Simulation summary

[r2SCAN+rVV10] C28H22Cl2CuN6O2S2 in #2: occupation n_2p per N atom = 3.4, nitrogen 2p band centre (filled states only, valence band top at zero) = -5.11 eV, occupation n_1s per H atom = 0.7, hydrogen 1s band centre (filled states only, valence band top at zero) = -5.95 eV, occupation n_3p per S atom = 3.6, sulfur 3p band centre (filled states only, valence band top at zero) = -4.06 eV
[r2SCAN+rVV10] Bi7Sb in #8: occupation n_6s per Bi atom = 1.9, normalized first moment of the occupied Bi 6s projected density of states about EF = -10.91 eV, occupation n_6p per Bi atom = 3.1, normalized first moment of the occupied Bi 6p projected density of states about EF = -2.68 eV, occupation n_5s per Sb atom = 1.8, normalized first moment of the occupied Sb 5s projected density of states about EF = -9.08 eV
[r²SCAN] Rh5Pt7 in #12: occupation n_4d per Rh atom = 8.2, normalized first moment of the occupied Rh 4d projected density of states about EF = -2.80 eV, occupation n_5d per Pt atom = 8.9, normalized first moment of the occupied Pt 5d projected density of states about EF = -3.67 eV
[r²SCAN] Y4NiTe in #62: occupation n_5p per Te atom = 4.4, normalized first moment of the occupied Te 5p projected density of states about EF = -4.31 eV
[r2SCAN+rVV10] C6H14O2S2 in P-1: occupation n_3p per S atom = 2.8, sulfur 3p band centre (filled states only, valence band top at zero) = -4.67 eV
[r²SCAN] Pd5AgAu12 in #12: occupation n_4d per Pd atom = 9.5, normalized first moment of the occupied Pd 4d projected density of states about EF = -2.11 eV, occupation n_4d per Ag atom = 9.9, normalized first moment of the occupied Ag 4d projected density of states about EF = -4.48 eV, occupation n_5d per Au atom = 9.7, normalized first moment of the occupied Au 5d projected density of states about EF = -4.15 eV
[r²SCAN] BaRhF5 in #19: occupation n_5p per Ba atom = 6.0, barium 5p band centre (filled states only, valence band top at zero) = -10.95 eV, occupation n_4d per Rh atom = 7.1, rhodium 4d band centre (filled states only, valence band top at zero) = -1.93 eV, occupation n_2p per F atom = 5.6, fluorine 2p band centre (filled states only, valence band top at zero) = -4.23 eV
[r²SCAN] LaAg2In in #194: occupation n_5d per La atom = 2.3, normalized first moment of the occupied La 5d projected density of states about EF = -2.10 eV, occupation n_4f per La atom = 0.1, normalized first moment of the occupied La 4f projected density of states about EF = -2.04 eV, occupation n_4d per Ag atom = 9.7, normalized first moment of the occupied Ag 4d projected density of states about EF = -5.09 eV
[r²SCAN] Ba7Ti(BO3)6 in #148: occupation n_2p per O atom = 5.1, oxygen 2p band centre (filled states only, valence band top at zero) = -2.34 eV
[r²SCAN] Ti5WC6 in #12: occupation n_3d per Ti atom = 2.7, occupation n_5d per W atom = 4.5, occupation n_2p per C atom = 3.4, normalized first moment of the occupied C 2p projected density of states about EF = -3.86 eV
[r²SCAN] SrSi7P10 in #1: occupation n_3p per Si atom = 2.5, occupation n_3p per P atom = 3.8, phosphorus 3p band centre (filled states only, valence band top at zero) = -3.26 eV
[r2SCAN+rVV10] LiAgBr3 in #9: occupation n_4d per Ag atom = 9.6, normalized first moment of the occupied Ag 4d projected density of states about EF = -3.62 eV, occupation n_4p per Br atom = 5.5, normalized first moment of the occupied Br 4p projected density of states about EF = -2.20 eV
[r²SCAN] Ca2TiRh5Si2 in P4/mbm: occupation n_3d per Ti atom = 2.7, normalized first moment of the occupied Ti 3d projected density of states about EF = -2.32 eV, occupation n_4d per Rh atom = 8.5, normalized first moment of the occupied Rh 4d projected density of states about EF = -2.93 eV, occupation n_3p per Si atom = 2.8, normalized first moment of the occupied Si 3p projected density of states about EF = -4.37 eV
[r2SCAN+rVV10] KCuThSeS2 in Cmcm: occupation n_3p per K atom = 6.0, potassium 3p band centre (filled states only, valence band top at zero) = -13.47 eV, occupation n_3d per Cu atom = 9.7, copper 3d band centre (filled states only, valence band top at zero) = -1.65 eV, occupation n_6d per Th atom = 2.4, occupation n_5f per Th atom = 0.7
[r2SCAN+U+rVV10] MnBr2·4H2O in #14: occupation n_3d per Mn atom = 5.2, manganese 3d band centre (filled states only, valence band top at zero) = -2.20 eV, occupation n_2p per O atom = 5.0, oxygen 2p band centre (filled states only, valence band top at zero) = -5.30 eV, occupation n_1s per H atom = 0.4, hydrogen 1s band centre (filled states only, valence band top at zero) = -7.95 eV
[r2SCAN+rVV10] C30H34O8 in #2: occupation n_2p per C atom = 2.7, carbon 2p band centre (filled states only, valence band top at zero) = -6.10 eV, occupation n_1s per H atom = 0.6, hydrogen 1s band centre (filled states only, valence band top at zero) = -6.41 eV, occupation n_2p per O atom = 4.1, oxygen 2p band centre (filled states only, valence band top at zero) = -5.64 eV
[r²SCAN] Sr3In2Sn in #65: occupation n_5s per In atom = 1.6, normalized first moment of the occupied In 5s projected density of states about EF = -5.20 eV, occupation n_5p per In atom = 2.6, normalized first moment of the occupied In 5p projected density of states about EF = -1.33 eV, occupation n_5s per Sn atom = 1.7, normalized first moment of the occupied Sn 5s projected density of states about EF = -6.90 eV
[r²SCAN] YbZnGaAl2 in I4mm: occupation n_4s per Ga atom = 1.0, normalized first moment of the occupied Ga 4s projected density of states about EF = -7.16 eV, occupation n_4p per Ga atom = 2.5, normalized first moment of the occupied Ga 4p projected density of states about EF = -3.18 eV, occupation n_3p per Al atom = 2.3, normalized first moment of the occupied Al 3p projected density of states about EF = -3.75 eV
[r2SCAN+rVV10] Sr2Ni2Si in #166: occupation n_3d per Ni atom = 9.0, normalized first moment of the occupied Ni 3d projected density of states about EF = -2.03 eV, occupation n_3p per Si atom = 3.5, normalized first moment of the occupied Si 3p projected density of states about EF = -3.51 eV
[r2SCAN+rVV10] Ta3Te4S2 in #156: occupation n_3p per S atom = 4.5, normalized first moment of the occupied S 3p projected density of states about EF = -3.49 eV
[r²SCAN] Zr6RhPt in #148: occupation n_4d per Zr atom = 3.1, normalized first moment of the occupied Zr 4d projected density of states about EF = -1.49 eV, occupation n_4d per Rh atom = 8.2, normalized first moment of the occupied Rh 4d projected density of states about EF = -2.54 eV, occupation n_5d per Pt atom = 8.8, normalized first moment of the occupied Pt 5d projected density of states about EF = -3.69 eV
[r2SCAN+rVV10] KMg2Cd2As3 in R-3m: occupation n_3p per K atom = 6.0, potassium 3p band centre (filled states only, valence band top at zero) = -14.30 eV, occupation n_4d per Cd atom = 10, cadmium 4d band centre (filled states only, valence band top at zero) = -8.78 eV, occupation n_4s per As atom = 1.8, arsenic 4s band centre (filled states only, valence band top at zero) = -10.77 eV
[r2SCAN+rVV10] CuAuBi in #164: occupation n_3d per Cu atom = 9.8, normalized first moment of the occupied Cu 3d projected density of states about EF = -2.64 eV, occupation n_5d per Au atom = 9.6, normalized first moment of the occupied Au 5d projected density of states about EF = -5.02 eV, occupation n_6s per Bi atom = 1.9, normalized first moment of the occupied Bi 6s projected density of states about EF = -10.94 eV
[r²SCAN] La3GaO6 in Cmc21: occupation n_4p per Ga atom = 0.8, gallium 4p band centre (filled states only, valence band top at zero) = -2.54 eV, occupation n_2p per O atom = 4.8, oxygen 2p band centre (filled states only, valence band top at zero) = -1.29 eV
[r²SCAN] Ba3Zn2In2 in C2/m: occupation n_5p per In atom = 2.9, normalized first moment of the occupied In 5p projected density of states about EF = -1.15 eV
[r2SCAN+rVV10] NH4CsI2 in #141: occupation n_5p per I atom = 5.8, iodine 5p band centre (filled states only, valence band top at zero) = -0.40 eV
[r2SCAN+rVV10] BaSnP2 in #122: occupation n_5p per Ba atom = 6.0, barium 5p band centre (filled states only, valence band top at zero) = -13.76 eV, occupation n_5s per Sn atom = 1.2, tin 5s band centre (filled states only, valence band top at zero) = -8.76 eV, occupation n_5p per Sn atom = 2.3, occupation n_3p per P atom = 4.2
[r2SCAN+U+rVV10] Cu(NH3)2CO3 in P21/c: occupation n_3d per Cu atom = 9.3, copper 3d band centre (filled states only, valence band top at zero) = -3.32 eV, occupation n_2p per C atom = 1.4, carbon 2p band centre (filled states only, valence band top at zero) = -6.32 eV, occupation n_2p per O atom = 4.8, oxygen 2p band centre (filled states only, valence band top at zero) = -3.56 eV
[r2SCAN+rVV10] C13H10BrNO in #4: occupation n_2p per N atom = 3.5, nitrogen 2p band centre (filled states only, valence band top at zero) = -4.14 eV, occupation n_4p per Br atom = 5.0, bromine 4p band centre (filled states only, valence band top at zero) = -2.83 eV
[r²SCAN] Zr8Fe2Ni in #12: occupation n_4d per Zr atom = 3.1, normalized first moment of the occupied Zr 4d projected density of states about EF = -1.81 eV, occupation n_3d per Fe atom = 6.9, normalized first moment of the occupied Fe 3d projected density of states about EF = -1.83 eV, occupation n_3d per Ni atom = 8.8, normalized first moment of the occupied Ni 3d projected density of states about EF = -2.34 eV
[r²SCAN] Ca5CrN5 in Pbcm: occupation n_3d per Cr atom = 4.3, chromium 3d band centre (filled states only, valence band top at zero) = -4.37 eV, occupation n_2p per N atom = 4.6, nitrogen 2p band centre (filled states only, valence band top at zero) = -3.32 eV
[r²SCAN] Mg15In4Sn in #123: occupation n_5p per Sn atom = 4.2, normalized first moment of the occupied Sn 5p projected density of states about EF = -2.75 eV